Calculated properties

Within HSE06 hybrid DFT, Mo₂Ni₆P₃ (Pmmn) (r2SCAN structure, axes a < c < b) is found to have a ballistic conductance per area (across the (111) plane) of 0.381 ×10¹⁵ S/m².
Within PBEsol + Landauer transport, Ni impurity at the hcp Ru (11-22)[1-100] symmetric tilt GB (substituting for Ru, 4.23 solute atoms per nm²) (remark: the same calculation in r2SCAN missed its lab check on pure metals' clean boundaries; may not be converged) is found to have a specific resistance added to the clean boundary's of 0.11 fΩ m², a specific resistance of 0.503 fΩ m², a mean electron reflection probability of 45.7 % and a Landauer conductance per area of 0.9075 ×10¹⁵ S/m².
Within transition-state theory on HSE06-D3(BJ)//r²SCAN+rVV10, tricarbonyl(1,3-cyclohexadiene)ruthenium adsorbed on β-phase Si₃N₄(0001) covered by 6.0 OH and 6.0 NH per nm² (1.50 nm² cell, gas at 10 Pa) (remark: not checked against measurements; the slab has a lower form) is found to have a log10 of the equilibrium fractional coverage by the intact molecule, ignoring reactions (250 °C) of -8.4.
Within r²SCAN+rVV10, AlN, layered hexagonal, buckling suppressed by constraint, Gd dopant on 16.7% of cation sites (clamped to the wurtzite phase's (0001) plane at -3% biaxial strain, one quasi-random Al40Gd8N48 cell) (remark: the same calculation in HSE06 missed its lab check; 4f levels left out) is found to have a calculated band gap (counting any defect levels) of 2.0 eV.
Within rev-vdW-DF2, the reaction CCO* → C2* + O* on Ir(111) (remark: not checked against measurements) is found to have a reaction energy (each species adsorbed separately) of 1.43 eV.
Within r²SCAN+rVV10, the reaction [C4H9O3P]H* + HfCl4 → [C4H9O3P]HfCl3* + HCl at a full inhibitor layer of butylphosphonic acid (bound by BuPO3H2 + OH* → PC4H10O3* + H2O; 3.4 per nm²), less one molecule per cell, on amorphous SiO2 with 4.1 OH per nm² (1.45 nm² cell) (remark: not checked against measurements; from a constrained structure, not a true saddle; one patch of a glass that a learned potential made; the constraint may raise the top; the products lie above the transition state; the slab has a lower form) is found to have a transition-state energy (relative to the separated reactants) of -1.75 eV.
Within rev-vdW-DF2, a 4-layer stack of BN in Ab Ba Ac Ca stacking (sites lettered from the bottom, anions in capitals) (remark: not checked against measurements) is found to have a lattice constant (fixed at the lone layer's) of 2.509 Å, an interlayer binding energy (per interface) of 21.04 meV/Å², an electrostatic potential step (vacuum above minus below) of 142.6 mV and an out-of-plane 2D polarization (positive upward) of 1.263 pC/m.
Within r²SCAN+rVV10, wurtzite Al0.67Sc0.33N with B on 4.17% of the cation sites (stress-free, one quasi-random Al30Sc16B2N48 cell) is found to have an effective coordination number of Al of 4.0, a mean bond length of Al of 1.904 Å, an effective coordination number of Sc of 4.0, a mean bond length of Sc of 2.080 Å, an effective coordination number of B of 3.0 and a mean bond length of B of 1.528 Å.
Within HSE06 on r²SCAN geometries, an H atom (of a hydroxyl; nearest O at 0.966 and 2.37 Å; its O has Ga at 1.81 Å (which has 4 O), Zn at 1.98 Å (4 O)) at interstitial H (charge +1; as a hydroxyl; nearest metals Ga at 2.4 Å, Zn at 2.6 Å, Ga at 3.2 Å, In at 3.2 Å and Ga at 3.4 Å) in a-InGaZnO₄ at a low density of 4.75 g/cm³ (remark: such values missed their lab check, which had only other elements; a learned potential made the glass; includes a lasting rearrangement of the glass) is found to have a quadrupole coupling C_Q of ²H of 0.296 MHz and a field-gradient asymmetry η of 0.08.
The reaction Al* + 3 F* + 3 SiI4(g) → Al vacancy + AlI3(g) + 3 SiFI3(g) at a top Al atom (originally bonded to 3 F and 3 O) on fluorinated α-Al2O3(0001), with 10.2 F per nm² (in a rebuilt form of the surface, 1.37 nm² cell) was studied in rev-vdW-DF2//r²SCAN+rVV10 (remark: r2SCAN+rVV10 missed its lab check on which materials etch; the starting site has a lower form; the surface has many rebuilt forms, and lower ones may exist), where its overall reaction energy per atom removed equals 3.53 eV.
P21/c ZrO₂ with 9.38% of the cations replaced by Be, charge-balanced by O vacancies at 4.69% site concentration (stress-free, one quasi-random Zr29Be3O61 cell) was studied in DFT (PBEsol) (remark: not checked against measurements), where its shortest edge of the pseudocubic cell equals 5.132 Å, its middle edge of the pseudocubic cell equals 5.178 Å and its longest edge of the pseudocubic cell equals 5.305 Å.
An O atom (bonded to 3 In; 3.13 Å from the defect) at interstitial H (charge -1; as a hydroxyl; nearest metals In at 2.4 Å, In at 2.6 Å, In at 2.6 Å, Ga at 2.7 Å and In at 3.0 Å) in amorphous In-Ga-Zn oxide (In:Ga:Zn = 5:1:3) was studied in r2SCAN meta-GGA (remark: such values missed their lab check; a learned potential made the glass; the structure isn't a minimum in HSE06; it may ionize in a larger cell; metals trap two of the electrons, and in HSE06 such forms are almost never as stable as charge +1), where its quadrupole coupling C_Q of ¹⁷O equals 4.45 MHz and its field-gradient asymmetry η equals 0.06.
a rearranged form of bare β-Ga2O3(010), after replacing 0.7 O per nm² by S (1.37 nm² cell) was studied in RPBE//r²SCAN+rVV10, where its shift of the vacuum level from the unmodified surface (against the potential deep in the slab) equals 0.05 eV.
oxygen vacancy (V_O) close to the interface between amorphous HfO₂ and amorphous InGaZnO₄ (1.5 Å into the amorphous HfO2 from interface 2, total charge 0, reaction: the O vacancy + H2 → 2 H on its cations) was studied in r²SCAN+rVV10 (remark: one path at one site in one model; not checked against measurements), where its energy of the transition state relative to the neutral site alone and H2 in the gas equals 1.05 eV and its energy of the final state relative to the neutral site alone and H2 in the gas equals 0.03 eV.
the gas-phase reaction WH2Cp2 → WHCp2 + H was studied in a collision-limit estimate on PBE0-D3(BJ) with Lindemann falloff (remark: not checked against measurements), where its log10 of an upper bound on the rate constant in s⁻¹ (300 °C, in 100 Pa of N2) equals -10.1.
the gas-phase reaction Ge(OiPr)4 → Ge(OH)(OiPr)3 + propene was studied in PBE0-D3(BJ), where its magnitude of the transition state's imaginary frequency equals 1604 cm-1, its C-H distance in the transition state (breaking bond) equals 1.284 Å, its O-C distance in the transition state (breaking bond) equals 2.099 Å and its O-H distance in the transition state (forming bond) equals 1.390 Å.